crystal  symmetry  functional  remark  result
hexagonal Hf<sub>3</sub>Pt<sub>3</sub>Zn<sub>2</sub>  P6<sub>3</sub>/mcm  r2SCAN  -  reflectance (λ = 450 nm) 53 %; reflectance (λ = 550 nm) 56 %; reflectance (λ = 633 nm) 57 %; reflectance (λ = 650 nm) 58 %
C11H8Cl2N2OS  P-1  r2SCAN+rVV10  -  G-modulus 5.8 GPa; E-modulus 15.0 GPa; negative ratio of transverse to axial strain 0.29; volumetric mass density 1.67 g/cm3; bulk modulus under hydrostatic loading 10.3 GPa; A^U 3.8
MgCu5Zn7  Imm2  r2SCAN  -  Cu 3d electron count per atom (filled states) 9.8; occupied Cu 3d band center relative to the Fermi level -3.40 eV; Zn 3d electron count per atom (filled states) 10; occupied Zn 3d band center relative to the Fermi level -7.67 eV
rhombohedral Mg<sub>5</sub>N<sub>8</sub>Ta<sub>3</sub>  R-3m  r2SCAN  metallic, and in good metals electrons carry most of the heat  B/G 1.35; longitudinal wave speed c<sub>L</sub> 7.36 km s⁻¹; v<sub>t</sub> 4.49 km s⁻¹; average sound velocity 4.96 km s⁻¹; Debye temperature θ<sub>D</sub> 677 K; minimal lattice thermal conductivity (k<sub>min</sub>) 1.9 W/mK
orthorhombic Co<sub>6</sub>Mn<sub>5</sub>Ru  Cmmm  r2SCAN  -  magnetic polarization J 2.06 T; spin polarisation at the Fermi level 79 %
orthorhombic InLiS<sub>4</sub>Zr  Imma  r2SCAN  -  hole eff. mass (a direction) 0.50 m_e; hole effective mass along b 1.9 m_e; hole effective mass along c 4.9 m_e
triclinic Ba<sub>2</sub>O<sub>18</sub>Pt<sub>7</sub>  P-1  r2SCAN  -  single-crystal elastic constant C45 7.9 GPa; single-crystal elastic constant C46 -6.9 GPa; single-crystal elastic constant C56 7.8 GPa
monoclinic C<sub>6</sub>H<sub>4</sub>N<sub>2</sub>S<sub>4</sub>  P2<sub>1</sub>/c  r2SCAN+rVV10  -  E<sub>hull</sub> 351 meV per atom; E<sub>coh</sub> 4.64 eV/atom; volumetric mass density 1.80 g/cm3
tetragonal GaNb<sub>2</sub>Pt  P4/mmm  r2SCAN  -  E<sub>form</sub> -0.5 eV/atom
monoclinic NiSc<sub>2</sub>Si<sub>2</sub>  C2/m  r2SCAN  -  V<sub>zz</sub>(Ni) 2.22 ×10²¹ V/m²; electric field gradient asymmetry η at the nickel nucleus 0.73; magnitude of the Ni quadrupole coupling constant 8.68 MHz; highest-frequency Ni NQR line 4.71 MHz
Ca2Ag2Ga  Immm  r2SCAN  -  V<sub>zz</sub>(Ga) 2.35 ×10²¹ V/m²; electric field gradient asymmetry η at the gallium nucleus 0.27; magnitude of the Ga quadrupole coupling constant 9.72 MHz; highest-frequency Ga NQR line 4.92 MHz
trigonal CaO<sub>6</sub>RhTe  P312  r2SCAN  -  E<sub>hull</sub> 15 meV per atom; E<sub>coh</sub> 4.59 eV/atom; volumetric mass density 5.22 g/cm3; energy of formation including the spin-orbit interaction -1.606 eV/atom